DFT results

Calculations on the neutral V(Ag) defect in BaAgGa6 [P4/mmm] (32-atom cell, chemical potentials of the pure elements) with r²SCAN yield a formation energy of 0.56 eV.
With LDA, we obtain for a neutral O vacancy (site 4 of 4) in MgO8Cl2 [P21/c] (44-atom cell, from the pure elements) (remark: doubtful: it includes the strain energy of another functional's geometry) a formation energy of 1.13 eV.
With LDA, we obtain for the neutral V(Sb) defect (site 1 of 3) in Al4PSb3 [R3m] (32-atom cell, chemical potentials of the pure elements) (remark: doubtful: it includes the strain energy of another functional's geometry) a formation energy of 3.37 eV.
Calculations on the neutral S(Rh) defect in PdRh2S4 [I4_1/amd] (28-atom cell, chemical potentials of the pure elements) with r²SCAN yield a formation energy of 2.47 eV.
With SCAN, we obtain for the neutral V(Al) defect in AlNbO4 (aluminum niobate) [F-43m] (24-atom cell, chemical potentials of the pure elements) (remark: doubtful: it includes the strain energy of another functional's geometry) a formation energy of 15.70 eV.
Calculations on a neutral Ir vacancy (next to 9 Ir and 3 Zn) in Ir3Zn [P-6m2] (36-atom cell, Ir-rich) with r²SCAN yield a formation energy of 1.61 eV.
Calculations on the neutral V(Ga) defect (site 3 of 4) in Ga9NAs8 [P31m] (36-atom cell, chemical potentials of the pure elements) with PET-OMat-S (machine-learned potential) yield a formation energy of 2.86 eV.
With PET-OMat-S (machine-learned potential), we obtain for the neutral V(Cs) defect in CsHg2InTe4 [I222] (32-atom cell, chemical potentials of the pure elements) a formation energy of 3.10 eV.
With PET-OMat-S (machine-learned potential), we obtain for the neutral V(Zn) defect (site 2 of 2) in MgHfRh4Zn2 [P4/mmm] (32-atom cell, chemical potentials of the pure elements) a formation energy of 2.64 eV.
With PET-MAD-S 1.6 (machine-learned potential), we obtain for the neutral V(Mg) defect in MgPt4PdSb [P4/mmm] (28-atom cell, chemical potentials of the pure elements) a formation energy of 3.65 eV.
With PBEsol, we obtain for the neutral V(Ni) defect (next to 4 Ga and 8 Ni) in Ni5Cu2Ga [I4/mmm] (32-atom cell, chemical potentials of the pure elements) a formation energy of 1.33 eV.
Calculations on the neutral Al(In) defect (site 1 of 3) in In3Ga3AlSb7 [P1] (28-atom cell, chemical potentials of the pure elements) with MS-PBEl (remark: doubtful: it includes the strain energy of another functional's geometry) yield a formation energy of -0.20 eV.
Calculations on a neutral Sb-on-Ga antisite (site 1 of 3) in In4Ga3Sb7 [Cm] (42-atom cell, from the pure elements) with PBEsol yield a formation energy of 1.24 eV.
Calculations on a neutral In-on-Ga antisite (site 2 of 3) in In4Ga3AlSb8 [Pm] (32-atom cell, from the pure elements) with PBEsol yield a formation energy of 0.12 eV.
With PBEsol, we obtain for the neutral V(Fe) defect (site 2 of 3) in Fe2Ge3 [P-4c2] (40-atom host supercell, Ge-rich regime) a formation energy of 1.24 eV.
With r2SCAN+rVV10, we obtain for the neutral Pd(P) defect in MgPd3P [P-1] (30-atom cell, chemical potentials of the pure elements) (remark: doubtful: it includes the strain energy of another functional's geometry) a formation energy of 1.88 eV.
Calculations on the neutral He(i) defect in Ti3NbPt12 [P4/mmm] (32-atom cell, chemical potentials of the pure elements) with r²SCAN yield a formation energy of 4.13 eV.
With r²SCAN, we obtain for a neutral Y vacancy (site 2 of 2) in Y2TeSe [R3m] (28-atom cell, from the pure elements) a formation energy of 1.57 eV.
Calculations on the neutral V(Al) defect in NpAl3 [Pm-3m] (32-atom host supercell, Al-rich regime) with vdW-DF2 (remark: doubtful: it includes the strain energy of another functional's geometry) yield a formation energy of 1.90 eV.
Calculations on the neutral V(Sn) defect (next to 3 Sb and 3 Se) in Sn6Sb2TeSe3 [P-1] (36-atom cell, chemical potentials of the pure elements) with PET-OMat-S (machine-learned potential) yield a formation energy of 0.89 eV.
With N12, we obtain for a neutral Te vacancy (3-fold site) in CsMnTe2 [P-1] (32-atom cell, from the pure elements) (remark: doubtful: it includes the strain energy of another functional's geometry) a formation energy of 1.50 eV.
With MACE-MPA-0 (machine-learned potential), we obtain for the neutral H(i) defect in Ti7Co3 [P6_3mc] (40-atom host supercell, Ti-rich regime) a formation energy of -0.66 eV.
Calculations on the neutral Zn(Te) defect (site 5 of 5) in Mg2Zn4SeTe5 [P3m1] (36-atom cell, chemical potentials of the pure elements) with PBEsol (remark: doubtful) yield a formation energy of 3.74 eV.
With PBEsol, we obtain for the neutral V(Sb) defect (next to 2 Co) in Co3AuSb12 [R-3] (32-atom cell, chemical potentials of the pure elements) a formation energy of 2.10 eV.